Simulation summary

| crystal | space group | system | functional | lowest ω<sub>opt</sub>(Γ) (< 0 if imaginary) [cm^-1] |
|---|---|---|---|---|
| PdAlTe4 | C2/m | -0.8% biaxial strain in the (001) plane | PET-OMAD-S (machine-learned potential) | 50.79 |